Simulation summary

[r2SCAN meta-GGA] β-pyrochlore CsW2O6: maximum magnetic moment on an individual atom = 0.23 μ_B, saturation magnetization = 0.08 T, magnitude of the spin polarisation P at the Fermi energy = 100 %